Computed values

Ti$_2$ZnSn [P4/mmm], neutral V$_{Sn}$ center, 32-atom simulation cell | DFT (LDA) | density of states within about 0.4 eV of the Fermi energy 0.950 states/eV per atom
Cu$_2$MnGaSe$_4$ [I$\bar{4}$2m] | mBEEF | density of states within about 0.4 eV of the Fermi energy 0.362 states/eV per atom | spin polarization near the Fermi level 63.61 % | maximum spin magnetic moment on a single atom 4.186 Bohr magnetons
Ca$_2$CoNiN$_2$ [Pmmm] | DFT (LDA) | density of states within about 0.4 eV of the Fermi energy 0.627 states/eV per atom
AuCu$_2$ [P6$_3$/mmc], neutral V$_{Cu}$ center (6-fold site), 36-atom simulation cell | DFT (r2SCAN) | density of states within about 0.4 eV of the Fermi energy 0.299 states/eV per atom
La$_3$In$_4$Ge [I4/mcm], Sb$_{Ge}$ center, substituted fraction x = 1/4 | r2SCAN+SOC | density of states within about 0.4 eV of the Fermi energy 0.602 states/eV per atom
ZrNb$_2$Al [P4/mmm] | DFT-PBEsol | density of states within about 0.4 eV of the Fermi energy 0.948 states/eV per atom
Ge$_3$Sb$_2$SeTe$_5$ [P1], Al$_{Ge}$ center (site 2 of 3), substituted fraction x = 1/9 | r2SCAN+rVV10 | density of states within about 0.4 eV of the Fermi energy 0.254 states/eV per atom
YCu$_3$Al$_2$ [P6/mmm], neutral V$_{Cu}$ center, 36-atom simulation cell | hybrid DFT (HSE06) | density of states within about 0.4 eV of the Fermi energy 0.381 states/eV per atom
Cs$_2$MnFeC$_6$N$_6$ [I4/mmm], P$_{C}$ center, substituted fraction x = 1/12 | DFT (LDA) | density of states within about 0.4 eV of the Fermi energy 0.240 states/eV per atom | spin polarization near the Fermi level -48.22 % | total spin magnetic moment of the cell 0.996 Bohr magnetons | maximum spin magnetic moment on a single atom 0.859 Bohr magnetons
Mg$_4$Co [C2/c], Ni$_{Co}$ center, substituted fraction x = 1/6 | DFT (LDA) | density of states within about 0.4 eV of the Fermi energy 0.598 states/eV per atom | spin polarization near the Fermi level -27.97 % | total spin magnetic moment of the cell 3.817 Bohr magnetons | maximum spin magnetic moment on a single atom 0.926 Bohr magnetons
Sn2Si5C6Ge [R3m], N substituting for C (site 4 of 6), 1 in 18 | vdW-DF-cx | density of states within about 0.4 eV of the Fermi energy 0.125 states/eV per atom
Mg$_3$Sc$_3$CuGe$_2$ [P31m], Sb$_{Ge}$ center, substituted fraction x = 1/6 | hybrid DFT (HSE06) | density of states within about 0.4 eV of the Fermi energy 0.368 states/eV per atom